Simulation summary

crystal; symmetry; case; functional; result
Sn3Ge5Se7Te; #6; +3.6% [100]/[010] shear strain; rev-vdW-DF2; "mean distance to the closest neighbouring atom 2.647 Å; shortest Se–neighbor distance in the first coordination shell 2.556 Å; longest Se–neighbour distance in the first coordination sphere 2.825 Å"
BeK4PAs; #160; +2.25% [1-100]/[0001] shear strain; DFT-PBE; "mean distance to the closest neighbouring atom 2.779 Å; shortest Be–neighbor distance in the first coordination shell 1.990 Å; longest Be–neighbour distance in the first coordination sphere 2.096 Å"
AuLiTe; #70; [010] axis strained by +3%, remaining dimensions unchanged; DFT-PBE; "mean distance to the closest neighbouring atom 2.721 Å; shortest Te–neighbor distance in the first coordination shell 2.611 Å; longest Te–neighbour distance in the first coordination sphere 2.992 Å"
Nb4Zr2C3N3; #156; +2.4% (10-10) biaxial strain, out-of-plane dimension fixed; DFT-PBE; "mean distance to the closest neighbouring atom 2.242 Å; shortest Zr–neighbor distance in the first coordination shell 2.258 Å; longest Zr–neighbour distance in the first coordination sphere 2.412 Å"
AlGaLa2O6; #148; in the In2GaAlO6 lattice; DFT-PBEsol; "mean distance to the closest neighbouring atom 1.974 Å; average of the 6 shortest interatomic distances from the La site 2.558 Å"
bismuth sulfoiodide (BiSI); #62; in the BiSBr lattice; PBE+D3(BJ); "mean distance to the closest neighbouring atom 2.822 Å; average of the 2 shortest interatomic distances from the I site 3.197 Å"
indium monosulfide (InS); -; ultrathin sheet, uniaxially strained in-plane by -0.75%, normal to a shortest lattice vector; DFT-PBE; "mean distance to the closest neighbouring atom 2.546 Å; thickness t measured between outermost atomic centres 5.194 Å; shortest S–neighbor distance in the first coordination shell 2.546 Å; longest S–neighbour distance in the first coordination sphere 2.550 Å; in-plane lateral strain 0.221 %"
YBiO3; #25; in the BiScO3 lattice; PBE+D3(BJ); "mean distance to the closest neighbouring atom 2.205 Å; average of the 6 shortest interatomic distances from the Y site 2.209 Å"